compound & system & theory & remark & result \\
\hline
amorphous HfO2 with 6.7 OH per nm² & reaction O-H* + HfCl4 → O-HfCl3* + HCl at a full inhibitor layer of FC6H4NH2 (bound by FC6H4NH2 + OH* → C6H5NF* + H2O; 3.3 per nm²), 1.19 nm² cell, gas at 10 Pa & transition-state theory on HSE06-D3(BJ)//r2SCAN+rVV10 & not checked against measurements; from a constrained structure, not a true saddle; one patch of a glass that a learned potential made; the top may be a constrained point on the way into the layer; with estimated vibrations & E_a(from adsorbed state, 250 °C) in the Arrhenius rate law 0.30 eV; decadic logarithm of the rate coefficient in s⁻¹ for reaction out of the adsorbed state at 250 °C 10.9; log10 of the reactive sticking coefficient at 250 °C -0.6 \\
distorted bare cubic TaN(100) surface & MoOCl4 adsorbed, 1.54 nm² cell & r2SCAN+rVV10 & a bond of the adsorbed molecule is much longer than in the gas; a structure isn't fully relaxed; the ideal slab's distortion is peculiar to this cell & change in the surface-normal dipole moment per cell on adsorption, positive if its positive end is on the vacuum side -1.51 e Å; ΔΦ_ads 1.67 eV; ZPVE contribution to the adsorption energy 0.05 eV; entropy change on adsorption (harmonic approximation, 250 °C, 1 bar) -219 J/(mol K) \\
clean copper (100) surface & reaction Ru(EtCp)2 → C14H17Ru* + H* (by C-H scission; Ru(EtCp)2 = bis(ethylcyclopentadienyl)ruthenium), 1.01 nm² cell & optB88-vdW//r2SCAN+rVV10 & not checked against measurements & adsorbed-product state energy with respect to the isolated reactants -0.71 eV \\
clean molybdenum (110) surface & reaction MoO2Cl2 → MoO2Cl* + Cl* at a full inhibitor layer of (dimethylamino)dimethyl(octyl)silane (bound by SiMe2(nOct)(NMe2) → SiC12H28N* + ½ H2; 2.6 per nm²), 1.54 nm² cell, gas at 10 Pa & transition-state theory on optB88-vdW//r2SCAN+rVV10 & not checked against measurements; from a constrained structure, not a true saddle; other bonds change too; the adsorbed precursor is ionized, so this holds only at about one per cell; the inhibitors move aside, over an unknown barrier; the top may be a constrained point on the way into the layer; with estimated vibrations & log10 of the site-normalised net rate (s⁻¹) at 250 °C, parallel reactions not considered -8.0; log10 of the site-normalised net rate (s⁻¹) at 400 °C, parallel reactions not considered -5.9; log10 of the site-normalised net rate (s⁻¹) at 550 °C, parallel reactions not considered -4.8 \\
clean tungsten (110) surface & MoOCl4 adsorbed on a full inhibitor layer of butanethiol (bound by BuSH → C4H9S* + ½ H2; 6.1 per nm²), 1.48 nm² cell, gas at 10 Pa & transition-state theory on optB88-vdW//r2SCAN+rVV10 & not checked against measurements; each molecule is taken to wait as the bound ion; the adsorbed precursor is ionized, so this holds only at about one per cell; with estimated vibrations & log10(equilibrium coverage) of the molecularly adsorbed species at 400 °C, as a fraction of sites and with reactions neglected -0.6 \\
clean (100)-oriented TiN surface & reaction [C5H7O2]* + Ru(cymene)(chd) → [C5H7O2]Ru(cymene)* + chd (Ru(cymene)(chd) = (1,3-cyclohexadiene)(p-cymene)ruthenium) at a full inhibitor layer of acetylacetone (enol) (bound by Hacac → C5H7O2* + ½ H2; 3.4 per nm²), less one molecule per cell,, 1.78 nm² cell & optB88-vdW//r2SCAN+rVV10 & not checked against measurements; a higher saddle may lie on the way; from a constrained structure, not a true saddle; its electronic state is in doubt & activation barrier from the adsorbed state 2.79 eV \\
β-Si3N4(0001) slab with coverages of 6.0 nm⁻² for Si-H and 6.0 nm⁻² for NH & reaction Si-H* + MoCl5 → Si-MoCl4* + HCl, 1.50 nm² cell, gas at 10 Pa & transition-state theory on optB88-vdW//r2SCAN+rVV10 & r2SCAN+rVV10 missed its lab check on sticking probabilities; an approximate top, which may be no true saddle; includes a rearrangement of the surface; the adsorbed molecule has a nearly broken bond & log10 of the site-normalised net rate (s⁻¹) at 150 °C, parallel reactions not considered -6.6; log10 of the site-normalised net rate (s⁻¹) at 250 °C, parallel reactions not considered -5.5; log10 of the site-normalised net rate (s⁻¹) at 350 °C, parallel reactions not considered -4.7; log10 of the site-normalised net rate (s⁻¹) at 450 °C, parallel reactions not considered -4.0 \\
clean amorphous Al2O3 & reaction [C6H5N]H* + Ru(EtCp)2 → [C6H5N]Ru(EtCp)* + EtCpH (Ru(EtCp)2 = bis(ethylcyclopentadienyl)ruthenium) at a full inhibitor layer of aniline (bound by aniline → C6H6N* + H*; 2.7 per nm²), less one molecule per cell,, 1.11 nm² cell, gas at 10 Pa & transition-state theory on rev-vdW-DF2//r2SCAN+rVV10 & not checked against measurements; one patch of a glass that a learned potential made; with estimated vibrations & log10 of the reverse rate constant in s⁻¹ at 250 °C 0.8; Arrhenius desorption energy E_des of the gaseous product, T = 250 °C 0.61 eV; base-10 logarithm of the product desorption rate constant in s⁻¹ at 250 °C 12.1; log10 of the reactive sticking coefficient at 250 °C -29.0 \\